Calculated properties

formula, symmetry, functional, formation energy from the elements [eV per atom]
ZrRh, Cmcm, r²SCAN, -0.87